[LDA on r2SCAN+rVV10 geometries] vacuum-separated Hf₀.₅Zr₀.₅O₂ (100) slab containing 6 cation planes and constructed from the non-centrosymmetric orthorhombic structure (space group Pca2_1), polar axis c, Hf and Zr in alternate planes, 1×2 cell, bare, doped with 1 Ta for Hf and 1 N for O per 51 Å² cell, dopants in the second cation layer at the face with the lower vacuum level before doping (remark: the same calculation in r2SCAN+rVV10 missed its lab check; the doped film is only metastable; the doped film is only metastable with the dopants in the middle): segregation energy relative to the film centre, negative if favourable = -0.129 eV per Ta
[LAK ΔSCF on r2SCAN geometries] non-crystalline In₂O₃, In atom (neighbours O at 2.05, 2.07 and 2.10 Å; H at 1.75 Å; nearest metal In at 3.40 Å; 1.75 Å from the defect) at interstitial H (charge -1; as H on metal; nearest metals In at 1.7 Å, In at 2.2 Å, In at 2.6 Å, In at 2.8 Å and In at 2.9 Å) (remark: not checked against measurements; a learned potential made the glass; usually not the lowest form at this charge; without the cell's charged background, about 0.2 eV higher per unit of positive charge): In 3d core-level binding energy shift relative to the In average in the defect-free film = 0.07 eV
[r2SCAN+rVV10 on r2SCAN geometries] additional molybdenum atom in the amorphous Sc₂O₃ matrix, charge +4, Fermi level at mid-gap, mean over cells' lowest sites (remark: not checked against measurements; a learned potential made the glass): E_sol vs. bulk Mo = -0.98 eV, solution energy relative to an isolated Mo atom = -6.97 eV
[harmonic transition-state theory on optB88-vdW//rev-vdW-DF2] the reaction Ir(acac)(CO)2* + O* → Ir(acac)(CO)* + CO2* on Ir(111) precovered with 7.4 O per nm², 1.61 nm² cell, acac: acetylacetonate (remark: the same calculation in rev-vdW-DF2 missed its lab check on clean surfaces' barriers; the barrier may be too low, as DFT didn't follow the whole path; may be too fast, as any rise to the separated fragments isn't counted): log10 of the forward rate constant in s⁻¹ at 200 °C, per site at unit coverages = -2.6, log10 of the forward rate constant in s⁻¹ at 300 °C, per site at unit coverages = 0.4, log10 of the forward rate constant in s⁻¹ at 400 °C, per site at unit coverages = 2.6
[HSE06] hydrogen interstitial close to the amorphous HfO₂/amorphous In₂O₃ interface, 3.2 Å into the amorphous In2O3 from interface 1, bonded to 1 O at charge +1, bonded to 1 In at charge -1 (remark: one site in one model; one charge is only metastable; not converged with the cell's size; this method missed its lab check): E(+1/-1) − EV, with EV of amorphous In₂O₃ = 3.58 eV, energy from the +1/-1 transition level up to the amorphous In₂O₃ CBM = -1.54 eV, E(+1/-1) − EV, with EV of amorphous HfO₂ = 3.82 eV, energy from the +1/-1 transition level up to the amorphous HfO₂ CBM = 1.73 eV
[HSE06] Si, substitutional Se dopant, neutral (remark: rough, as its electronic state depends on the k-points): interatomic separation r(Se-Si) for the 4 Si atoms closest to Se = 2.53 Å
[r2SCAN] GeTe in R3m, polar rhombohedral structure, in hydrostatic tension: lowest vibrational frequency of a small supercell at 3.5% average linear strain (rigid translations removed, imaginary shown as negative) = 1.10 THz
[r2SCAN molecular dynamics] bare RuAl(110), recoil ejection of Ru from the surface, kick along the outward normal to the Ru atom, which has 4 Ru-Ru and 6 Ru-Al bonds to the surface and is outermost, 1.00 nm² cell at 0 K, one trajectory after a recoil of 7.863 eV: normal translational energy En of Ru at time 14.7 fs = 7.06 eV, normal translational energy En of Ru at time 27.36 fs = 5.96 eV, normal translational energy En of Ru at time 44.26 fs = 4.56 eV, normal translational energy En of Ru at time 63.91 fs = 3.20 eV, normal translational energy En of Ru at time 83 fs = 2.19 eV, normal translational energy En of Ru at time 114.17 fs = 1.16 eV
[r2SCAN] a-InGaZnO (In:Ga:Zn = 10:1:1), In atom (bonded to 4 O; to 5 O without the defect; 3.96 Å from the defect) at interstitial H (charge +1; as a hydroxyl; nearest metals In at 2.6 Å, In at 2.6 Å, Zn at 2.7 Å, In at 2.8 Å and In at 3.3 Å) (remark: such values missed their lab check, which had only other elements; a learned potential made the glass): indium-115 quadrupolar coupling C_Q = -300 MHz, EFG tensor asymmetry = 0.57
[ωB97X-D3(BJ)] gaseous Pd(MeCp)(allyl)⁺, doublet, cation of: (allyl)(methylcyclopentadienyl)palladium: ZPE correction = 4.995 eV
[PBEsol] Hf₀.₅Zr₀.₅O₂ (polar orthorhombic, Pca2_1) co-doped with Al on 3.12% and Gd on 3.12% of cation sites, with charge-compensating vacancies on 1.56% of the O sublattice, stress-free, one quasi-random Hf15Zr15AlGdO63 cell (remark: not checked against measurements): Hill-averaged bulk modulus = 200 GPa, G_VRH = 97 GPa
[r2SCAN+rVV10] Si₂Cl₆ on θ-TaN(0001) with a full NH layer in place of the next N layer, coverage 1.12 per nm², intact (remark: an idealized termination): Bader net charge on the adsorbed molecule or its fragments = -0.02 e, change in work function on adsorption (ΔΦ) = 0.04 eV
[HSE06] monoclinic HfO2 in P21/c, Al on Hf's site next to Nb on Hf's site, in its lowest form at each charge (remark: the supercell may bias an open shell's anisotropy; not checked against measurements): formation enthalpy change ΔHf of the defect (q = -1, EF = E_VBM) at -1.5% hydrostatic volumetric strain = -105 meV, formation enthalpy change ΔHf of the defect (q = -1, EF = E_VBM) at +1.5% hydrostatic volumetric strain = 125 meV, formation enthalpy change of the defect in charge state -1 with -2% equibiaxial strain in the (001) plane, Fermi energy at the valence-band edge = -416 meV, formation enthalpy change of the defect in charge state -1 with +2% equibiaxial strain in the (001) plane, Fermi energy at the valence-band edge = 351 meV, ΔE^f (q = -1, EF = Ev, σ ∥ [100], ε = -1%) = -1 meV, ΔE^f (q = -1, EF = Ev, σ ∥ [100], ε = +1%) = 7 meV
[PBEsol] interstitial B at the metastable form of the coincidence interface of Si-terminated NiSi2(111) with N-terminated TiN(111), one solute atom per 0.88 nm², matched at 7:12 surface cells, rotated by 10.9°, TiN strained by -2.8% and -2.8% (remark: not checked against measurements; an idealized interface, with no sites tried inside the TiN; the clean interface may be only metastable): interstitial segregation energy from bulk NiSi₂ at the lowest-energy segregation site (negative if exothermic) = -3.76 eV
[r2SCAN molecular dynamics] copper (111) after deposition of 9.1 Cl per nm² onto the bare surface, one impact of a neutral 35 eV Ar atom, incident along the normal, on a line that passes 0.84 Å from Cl 1.6 Å above the top and 0.17 Å from Cu 0.4 Å below the top, slab at 0 K (remark: one trajectory, not a mean): largest recoil energy imparted to any one copper atom of the target = 9.10 eV, largest recoil energy imparted to any one chlorine atom of the target = 12.80 eV
[r2SCAN on r2SCAN+rVV10 geometries] hydroxylated hexagonal La₂O₃(0001) surface at a coverage of 10.0 OH nm⁻², surface O atom (bonded to 3 La, and to Hf of the adsorbate; 0.3 Å below the adsorbate-free surface's top heavy atom) beside the adsorbed product of the step O-H* + O-Hf(C5H5)(NMe2)2* → (O)2Hf(C5H5)(NMe2)* + HNMe2 (earlier: HfCp(NMe2)3 binds at O-H and loses NMe2 as HNMe2), coverage 0.83 per nm² (remark: one of several forms of this termination; the surface is metastable, as it has a lower form; the product may have lower forms): ground-state Bader charge of O = -1.31 e
[r2SCAN] a-Ga-Zn-O (cation ratio Ga:Zn = 2:1), Ga atom (bonded to 4 O; 3.87 Å from the defect) at interstitial H (charge +1; as a hydroxyl; nearest metals Zn at 2.3 Å, Ga at 2.4 Å, Zn at 2.5 Å, Ga at 2.7 Å and Ga at 3.2 Å) (remark: not checked against measurements; a learned potential made the glass; includes a lasting rearrangement of the glass; without the cell's charged background, about 0.2 eV higher per unit of positive charge; with the core hole its sign may differ): initial-state ΔBE(Ga 1s) vs. the Ga mean in the defect-free film = 0.31 eV, initial-state Ga 1s core-level shift (CLS) from the same atom's binding energy in the pristine structure = 0.07 eV
[r2SCAN+rVV10] a bilayer of PtSSe (S-Pt-Se from the bottom) on PtSSe (Se-Pt-S from the bottom) sliding from AcB CbA to AcB AcB stacking, sites lettered from the bottom, anions in capitals (remark: not checked against measurements): peak interlayer shear stress (out of AcB AcB stacking) = 1103 MPa
[RPBE//rev-vdW-DF2] reaction TiCpCl3(g) + 3/2 Si2H6(g) → TiSi2(s) + CpH(g) + SiCl2(g) + 7/2 H2(g) + HCl(g) (remark: this method missed its lab check, putting depositions too far uphill): electronic energy change of the reaction, ΔE = 2.58 eV, reaction free energy at 200 °C with each gas at 1 bar = 0.19 eV, reaction free energy at 300 °C with each gas at 1 bar = -0.27 eV, reaction free energy at 400 °C with each gas at 1 bar = -0.73 eV
[r2SCAN] a-InGaZnO (In:Ga:Zn = 5:1:6), interstitial H (charge -1) (remark: not checked against measurements; a learned potential made the glass; without the cell's charged background, about 0.2 eV higher per unit of positive charge; with the core hole its sign may differ; some sites include a lasting rearrangement of the glass; most sites probably have a lower form): initial-state O 1s ⟨EB(with defect) − EB(without defect)⟩ over the same O atoms within 4 Å of the defect (average of 28 sites) = -0.09 eV, lowest of 28 per-site averages of the initial-state O 1s XPS binding energy shift for oxygen within 4 Å of the defect, with respect to the same atoms in its absence = -0.37 eV, initial-state O 1s BE shift (avg. over O within 4 Å of the defect vs. same atoms without it, max. of 28 sites) = 0.15 eV
[r2SCAN] rutile GeO2 in P42/mnm, Os on Ge's site, charge +2, atom: O with 2 Ge at 1.90 to 1.97 Å and 1 Os at 1.92 Å, 1.9 Å from the defect: ground-state Bader charge of O = -1.08 e, Bader charge difference Δq of O (defective minus pristine crystal) = 0.21 e
[r2SCAN+rVV10] shorted FeCAP made of (001)-oriented Pca21 HfO₂ and Pt(110) electrodes, 8 cation planes thick, fcc Pt strained to fit the film, abrupt single-domain model, polarization counted from cubic fluorite, polarized from bottom to top, with one O moved from the film's outermost layer into the electrode at the top interface, one per 79 Å², neutral cell, planes counted from the interface that the polarization points away from (remark: not checked against measurements; the electrode is strained by up to 6.2%; an electrode reconstructed; the defect may be spread over several sites): Bader charge averaged over the cations in cation plane 7 = 2.65 e, Bader charge averaged over the cations in cation plane 8 = 2.46 e
[binary-encounter-Bethe (BEB) theory on G0W0 levels//ωB97X-D3(BJ)] gaseous In(NH2)3, name: triamidoindium (remark: not checked against measurements): total electron ionization cross section at 10 eV = 0.228 Å², total electron ionization cross section at 12 eV = 1.00 Å², total electron ionization cross section at 15 eV = 2.49 Å², total electron ionization cross section at 20 eV = 5.14 Å², total electron ionization cross section at 30 eV = 8.88 Å², total electron ionization cross section at 50 eV = 12.3 Å²
[r2SCAN on HSE06 geometries] C in Fd-3m, substitutional Ge dopant next to a substitutional N dopant, charge 0, spin 1/2, about Cs symmetry, nucleus: C with 4 C at 1.53 to 1.54 Å, 3.72 Å from the atom with the most spin, mean of 2 alike: spin-up minus spin-down electron count in the atom's Voronoi cell = 0.011 electrons
[B3LYP-D4/C-PCM] first intermediate in the aqueous cleavage of the Ti-O bond of Ti(OSiH3)2(OH)-OSiH3 (a cluster model of a silicate of Ti) by HF2⁻, 3 further explicit waters, etchant at 1 mol/L, a path on which the metal first binds the new group; at this point: with the bond whole and a new group other than water on the metal: length of the Ti–O bond to the leaving group = 1.849 Å, Ti–F distance to the incoming group = 1.875 Å, bond angle between the newly attached and departing groups = 95 degrees
[r2SCAN] AsGa in F-43m, Ni_Ga at the As core of the 90° Shockley partial dislocation, Burgers vector 1/6⟨112⟩, line along ⟨110⟩, glide plane (111), core structure: glide set, with the double-period reconstruction, one defect per 16.0 Å of line (remark: not checked against measurements): charge transition level ε(0/-1) in the bulk, relative to the VBM = 0.29 eV
[r2SCAN on HSE06 geometries] wurtzite GaN in P63mc, Ca on Ga's site, charge +1, spin 1, about Cs symmetry, nucleus: Ga with 4 N at 1.93 to 1.95 Å, 4.68 Å from the atom with the most spin, mean of 2 alike (remark: the sign means little, as η is near 1): ⁶⁹Ga nuclear quadrupole coupling eQV_zz/h = 4.06 MHz
[ωB97X-D3(BJ)] the transition state of the gas-phase protolysis Sb(N(CH3)2)3 + CH3OH → Sb(N(CH3)2)2(CH3O) + HN(CH3)2, singlet path: imaginary frequency ν‡ (absolute value) = 935 cm⁻¹, overall charge on the first reactant's atoms by Hirshfeld (stockholder) partitioning = 0.18 e
[DD-PBE0 on HSE06 geometries] α-Al₂O₃, substitutional vanadium impurity at the Al site, charge 0, spin 1, about C3 symmetry, nucleus: Al with 6 O at 1.85 to 1.99 Å, 2.69 Å from the atom with the most spin: quadrupole coupling constant CQ(²⁷Al) = 2.81 MHz, spin-up minus spin-down electron count in the atom's Voronoi cell = 0.001 electrons
[LAK on r2SCAN geometries] non-crystalline InGaZnO₄, Zn atom (bonded to 5 O; 3.75 Å from the defect) at an O vacancy with one H 2.3 Å away (charge -1; as H on metal; the missing O was bonded to 3 In and 1 Ga; the metals nearest to the vacant site are In at 1.9 Å, In at 1.9 Å, Ga at 2.1 Å, In at 2.6 Å and Ga at 3.6 Å) (remark: such values missed their lab check; a learned potential made the glass; it may ionize in a larger cell; metals trap two of the electrons, and in HSE06 such forms are almost never as stable as charge +1): C_Q(⁶⁷Zn) = -17.0 MHz
[r2SCAN+rVV10//rev-vdW-DF2] SiH3SiHSiH3 adsorbed on Si-terminated Mo5Si3(110) (remark: the same calculation in rev-vdW-DF2 missed its lab check): formation energy w.r.t. SiH₄(g) + H₂(g) = -1.67 eV
[PBEsol] β-phase Si₃N₄ (0001) surface with areal densities of 6.0 OH/nm² and 6.0 NH/nm², band of the rock of CH3 bonded to Si (the highest in wavenumber of 3 such; 3 modes per cell) at the reacting site after the step O-H* + SiMe3(NMe2) → O-SiMe3* + HNMe2, 1.5 nm² cell (remark: such values missed their lab check in r2SCAN+rVV10; the product may have lower forms): intensity-weighted ⟨ν̃_harm⟩ = 835 cm⁻¹